ordered Mg₀.₂₅Zn₀.₇₅Se [Cm] by PBE → electron effective mass 0.11 m_e
ordered Ge₀.₂₅Si₀.₇₅O₂ [C2], uniaxial strain ε = -1.6% along [010] by PBEsol → calculated smallest direct gap 4.607 eV
Ga₅InAs₂N₈ [P4̄2m] by MACE-MPA-0 (machine-learned potential) → lowest optical phonon at the zone centre (negative if imaginary) -144.8 cm⁻¹
WNbSSe₃ [P3m1] by r2SCAN+rVV10 → density of states within about 0.2 eV of the Fermi level 0.433 states/eV per atom
PaYBa₂O₆ [Fm3̄m], 5 GPa by r2SCAN → calculated smallest direct gap 3.973 eV
Mo [Im3̄m] by r2SCAN → bulk modulus 275 GPa [experiment: bulk modulus 261.2 GPa (bcc, polycrystal, 298 K)]
ZrCs₂F₆ [P3̄m1] by HSE06@PBE → calculated band gap 9.59 eV
Ir2Pt2GeSi3 [Pm] by r2SCAN → lattice constant a 5.481 Å, lattice constant b 3.583 Å, lattice constant c 6.110 Å, density 12.89 g/cm³, mean distance to the nearest neighbour 2.414 Å, β of the conventional cell 90.64 °